First-principles data

YbGeP2 [P3m1] was studied in DFT (PBEsol) (remark: doubtful: the cell's symmetry or starting geometry may have kept it from a lower structure), where its electronic density of states near the Fermi level (within about 0.2 eV) equals 0.389 states/eV per atom and its mean Fermi velocity ⟨vF⟩ equals 2.989 10⁵ m/s. Heusler SnMnNi2 [#225] was studied in DFT (PBEsol), where its electronic density of states near the Fermi level (within about 0.2 eV) equals 0.662 states/eV per atom, its mean Fermi velocity ⟨vF⟩ equals 4.382 10⁵ m/s, its spin polarization P close to the Fermi level equals -27.64 % and its largest single-site spin moment (m_max) equals 3.360 μ_B. Within DFT (PBEsol), Pd2GeSi [P4/mmm] is found to have an electronic density of states near the Fermi level (within about 0.2 eV) of 0.480 states/eV per atom, a mean Fermi velocity ⟨vF⟩ of 6.631 10⁵ m/s, an isotropically averaged Drude plasma energy of 6.834 eV, an ab-plane unscreened plasma frequency of 6.714 eV, a bare c-axis plasma frequency ωp,c of 7.067 eV and a ⟨ρλ⟩ (orientational average) of 8.263 10⁻¹⁶ Ω m². Within DFT (r2SCAN), hexagonal PbLiGe [#194] (remark: doubtful) is found to have an electronic density of states near the Fermi level (within about 0.2 eV) of 0.374 states/eV per atom. tetragonal copper(II) oxide (CuO) [#131] was studied in DFT (PBE), where its electronic density of states near the Fermi level (within about 0.2 eV) equals 0.539 states/eV per atom and its mean Fermi velocity ⟨vF⟩ equals 3.077 10⁵ m/s. delta-titanium mononitride was studied in DFT (PBE), where its electronic density of states near the Fermi level (within about 0.2 eV) equals 0.426 states/eV per atom, its mean Fermi velocity ⟨vF⟩ equals 6.999 10⁵ m/s, its Voigt–Reuss–Hill shear modulus equals 185.8 GPa, its Young's modulus E in the Hill approximation equals 455.3 GPa, its C11 equals 572.6 GPa and its C12 equals 127.3 GPa. When it is measured, the shear modulus is 173 GPa (Brillouin scattering), the Young's modulus is 440 GPa, the C11 is 625 GPa (cubic) and the C12 is 165 GPa (cubic). Within DFT (PBE), tetragonal Pb2SnGe3 [#119] ((001) plane strained biaxially by +0.75%) is found to have an electronic density of states near the Fermi level (within about 0.2 eV) of 0.160 states/eV per atom, a strain-induced change in total energy of 0.536 meV/atom and a mean in-plane stress σ∥ (positive = tensile) of 0.401 GPa. tetragonal ZnCdEu2 [#123] (at 3 GPa) was studied in DFT (r2SCAN) (remark: doubtful), where its electronic density of states near the Fermi level (within about 0.2 eV) equals 1.191 states/eV per atom and its spin polarization P close to the Fermi level equals 59.68 %. ReSSe [P-6m2] was studied in PW91, where its electronic density of states near the Fermi level (within about 0.2 eV) equals 0.844 states/eV per atom. orthorhombic ZrHfSi2 [#65] (lattice fixed to that of HfTiSi2) was studied in DFT (PBE), where its electronic density of states near the Fermi level (within about 0.2 eV) equals 0.400 states/eV per atom. CdI2-type cobalt iodide was studied in DFT (PBEsol) (remark: not the ground state), where its electronic density of states near the Fermi level (within about 0.2 eV) equals 2.103 states/eV per atom, its mean Fermi velocity ⟨vF⟩ equals 0.734 10⁵ m/s, its spin polarization P close to the Fermi level equals -68.17 % and its largest single-site spin moment (m_max) equals 2.185 μ_B. breithauptite (NiSb) [P63/mmc] (started as P63/mmc) was studied in LAK, where its electronic density of states near the Fermi level (within about 0.2 eV) equals 0.441 states/eV per atom and its mean Fermi velocity ⟨vF⟩ equals 6.672 10⁵ m/s. Within DFT (r2SCAN), rhombohedral Sn3Si5 [#160] (lattice fixed to that of Ge3Si5) is found to have an electronic density of states near the Fermi level (within about 0.2 eV) of 0.066 states/eV per atom. Within WC, ZrTaGe2 [Pmm2] (-1.6% uniaxial strain along [010]) is found to have an electronic density of states near the Fermi level (within about 0.2 eV) of 0.534 states/eV per atom. Ta6GeSi [Pm-3] was studied in DFT (PBEsol), where its electronic density of states near the Fermi level (within about 0.2 eV) equals 1.040 states/eV per atom. monoclinic CrVB7C [#6] ((001) plane strained biaxially by +1.5%) was studied in WC, where its electronic density of states near the Fermi level (within about 0.2 eV) equals 0.142 states/eV per atom, its strain-induced change in total energy equals 6.694 meV/atom and its mean in-plane stress σ∥ (positive = tensile) equals 8.979 GPa. Within optB88-vdW, orthorhombic AuIrLa2Si2 [#44] (under uniaxial strain of +1.5% in the [100] direction) is found to have an electronic density of states near the Fermi level (within about 0.2 eV) of 0.651 states/eV per atom. hexagonal HfWSe2Te2 [#187] (lattice fixed to that of WMoSe2Te2) was studied in vdW-DF-C09, where its electronic density of states near the Fermi level (within about 0.2 eV) equals 0.676 states/eV per atom. cubic FePb2I6 [#225] was studied in DFT-LDA (remark: doubtful), where its electronic density of states near the Fermi level (within about 0.2 eV) equals 0.395 states/eV per atom. Within TPSS, tetragonal Sn5CuNi4 [#83] is found to have an electronic density of states near the Fermi level (within about 0.2 eV) of 0.556 states/eV per atom. cubic V2Zr [#227] (lattice fixed to that of ZrMn2) was studied in DFT (PBEsol), where its electronic density of states near the Fermi level (within about 0.2 eV) equals 1.336 states/eV per atom. Within DFT (PBE), monoclinic Sn3Cu [#12] (at 6 GPa) is found to have an electronic density of states near the Fermi level (within about 0.2 eV) of 0.432 states/eV per atom. Within LAK, D022 TaNi3 is found to have an electronic density of states near the Fermi level (within about 0.2 eV) of 0.360 states/eV per atom and a mean Fermi velocity ⟨vF⟩ of 4.556 10⁵ m/s. Within WC, NbMoAs4 [Cm] is found to have an electronic density of states near the Fermi level (within about 0.2 eV) of 0.489 states/eV per atom. Within revTPSS, hexagonal CoFe2Ni [#187] is found to have an electronic density of states near the Fermi level (within about 0.2 eV) of 1.132 states/eV per atom, a mean Fermi velocity ⟨vF⟩ of 2.373 10⁵ m/s, a spin polarization P close to the Fermi level of -71.48 % and a largest single-site spin moment (m_max) of 2.517 μ_B. Within DFT (PBE), L21 Fe2MnGe is found to have an electronic density of states near the Fermi level (within about 0.2 eV) of 1.043 states/eV per atom, a mean Fermi velocity ⟨vF⟩ of 1.338 10⁵ m/s, a spin polarization P close to the Fermi level of 94.11 % and a largest single-site spin moment (m_max) of 2.616 μ_B. SnTa2CGe2 [I-4m2] was studied in DFT-LDA (remark: doubtful), where its electronic density of states near the Fermi level (within about 0.2 eV) equals 0.608 states/eV per atom. Within SCAN, B2 MgLu [#221] is found to have an electronic density of states near the Fermi level (within about 0.2 eV) of 1.020 states/eV per atom and a mean Fermi velocity ⟨vF⟩ of 4.162 10⁵ m/s. tetragonal VTi3ZrN5 [#107] was studied in DFT (r2SCAN), where its electronic density of states near the Fermi level (within about 0.2 eV) equals 0.431 states/eV per atom, its spin polarization P close to the Fermi level equals 9.02 % and its largest single-site spin moment (m_max) equals 1.383 μ_B. Within LDA (VWN), CdZn [Fd-3m] is found to have an electronic density of states near the Fermi level (within about 0.2 eV) of 0.362 states/eV per atom and a mean Fermi velocity ⟨vF⟩ of 15.21 10⁵ m/s. hexagonal AgYGe [#189] was studied in DFT (r2SCAN) (remark: doubtful: the k-mesh, or the interpolation on it, may be too coarse), where its electronic density of states near the Fermi level (within about 0.2 eV) equals 0.100 states/eV per atom. NbWS2Se2 [P-6m2] (+1% biaxial strain in the (0001) plane) was studied in GFN1-xTB (tight binding), where its electronic density of states near the Fermi level (within about 0.2 eV) equals 0.843 states/eV per atom, its strain-induced change in total energy equals 1.955 meV/atom and its mean in-plane stress σ∥ (positive = tensile) equals 1.680 GPa.